Calculated properties

Ag$_{2}$YLa [Fm$\bar{3}$m, no. 225] by r²SCAN → a-axis length 7.459 angstrom, crystallographic density D$_{x}$ 7.100 g/cc, average distance from each atom to its closest neighbor 3.230 angstrom, min. internuclear distance 3.230 angstrom
ZnAgY$_{4}$(101) surface [P4/mmm, no. 123], 10.2 Å slab by rev-vdW-DF2 → vacuum work function 3.1 eV
Ge$_{5}$Si$_{2}$C [Pm, no. 6], neutral Ge-on-C antisite defect ($\mathrm{Ge_{C}}$), 32 atoms per supercell by LDA → DOS within ~0.4 eV of E$_{F}$ 0.069 states/eV per atom
Cu$_{2}$Ba$_{2}$O$_{3}$(100) surface [C2/m, no. 12], 12.9 Å slab by HSE06 → average distance from each atom to its closest neighbor 1.984 angstrom, film thickness (nucleus to nucleus) 10.48 angstrom, min. internuclear distance 1.769 angstrom
KBrF6 [R-3m], (11-20) surface, 3.8 Å film by HSE06 → calculated E$_{g}$^dir 5.321 eV
La$_{4}$Mg$_{3}$Ge(110) surface [P4/mmm, no. 123], 8.3 Å slab by r²SCAN → DOS within ~0.2 eV of E$_{F}$ 0.912 states/eV per atom
CoSb$_{2}$O$_{6}$(10$\bar{1}$0) surface [P$\bar{3}$1m, no. 162], 9.0 Å slab by PBEsol (remark: not the ground state) → E$_{surf}$ 2.1 J m-2
hexagonal VSi$_{2}$(11$\bar{2}$0) surface, 9.8 Å slab by r²SCAN → DOS within ~0.2 eV of E$_{F}$ 0.588 states/eV per atom
Hf2IrSi2 [P4/mbm] by PET-MAD-S 1.6 (machine-learned potential) → E$_{form}$ -1.0 eV/atom
InPt$_{2}$Sc$_{2}$ [P4/mbm, no. 127] by HSE06 → DOS within ~0.4 eV of E$_{F}$ 0.483 states/eV per atom
PtPd9Zn2 [P4/mmm], Ni substituting for Pd (site 1 of 4), 1 in 36 by PBEsol → DOS within ~0.4 eV of E$_{F}$ 1.112 states/eV per atom, maximum local spin moment 0.612 Bohr magnetons
AuCs$_{4}$HCl$_{2}$ [P2/m, no. 10], Se dopant on a Cl site ($\mathrm{Se_{Cl}}$) (site 1 of 2), site fraction 1/8 by r²SCAN → substitutional energy 3.1 eV
PtSnNbS$_{6}$ [P3m1, no. 156], neutral missing S atom ($\mathrm{v_{S}}$) (site 2 of 6), 36-atom supercell, referenced to the pure elements by SevenNet-l3i5 (machine-learned potential) (remark: doubtful: it includes the strain energy of another functional's geometry) → defect formation energy 1.3 eV
Hf2VTe6 [P-1] by rVV10 → a-axis length 3.896 angstrom, b 8.323 angstrom, length of lattice vector c 9.097 angstrom
ordered In$_{0.75}$Ga$_{0.25}$P$_{0.5}$Sb$_{0.5}$ [R3m, no. 160], neutral Ga-on-In antisite defect ($\mathrm{Ga_{In}}$) (next to 4 P), 32-atom supercell, referenced to the pure elements by r²SCAN → defect formation energy 0.2 eV
Sc12In3Sn [P4/mmm] by LDA → DOS within ~0.4 eV of E$_{F}$ 1.506 states/eV per atom
La2FeAlO6 [I4/m], (100) surface, 10.8 Å film by r2SCAN+rVV10 (remark: not the ground state; doubtful: the result may have an error that comes from the set-up or the analysis) → maximum local spin moment 4.013 Bohr magnetons
RhRuZr$_{4}$ [P4/mmm, no. 123], neutral Zr-on-Rh antisite defect ($\mathrm{Zr_{Rh}}$), 24-atom supercell, referenced to the pure elements by PBEsol → defect formation energy 2.4 eV
Zn$_{9}$Zr$_{2}$Y [C2/m, no. 12], Sc dopant on a Zr site ($\mathrm{Sc_{Zr}}$), site fraction 1/6 by BLYP → DOS within ~0.4 eV of E$_{F}$ 0.673 states/eV per atom
Ir$_{3}$Sc$_{3}$BGe$_{2}$ [P31m, no. 157], neutral B interstitial ($\mathrm{B_{i}}$), 27 atoms per supercell by r2SCAN-L → DOS within ~0.4 eV of E$_{F}$ 0.301 states/eV per atom
CuAg$_{2}$Co$_{2}$ [R3m, no. 160] by vdW-DF-C09 (remark: doubtful: it includes the strain energy of another functional's geometry) → E$_{form}$ 0.4 eV/atom
Pb2CdSeTe2 [Imm2], (010) surface, 6.2 Å film by HISS+SOC → calculated E$_{g}$^dir 1.111 eV
eta-Cu$_{2}$Ti$_{4}$O by PBEsol+DMFT → largest local d moment surviving at long times in the paramagnet 0.433 Bohr magnetons, largest instantaneous d-shell magnetic moment 1.688 Bohr magnetons
B7P4AsSb2 [Cm], neutral Li interstitial, 42-atom cell by PBEsol → calculated max. energy gap near E$_{F}$ 0.602 eV, calculated E$_{gap}$ (HOMO-LUMO) 0.000 eV